Simulation summary

Calculations on SrCuAuSn2 (No. 1) with SevenNet-0 (machine-learned potential) yield a mixing enthalpy with respect to C2/m SrCu2Sn2 and C2/m SrAu2Sn2 of 9.518 meV atom⁻¹.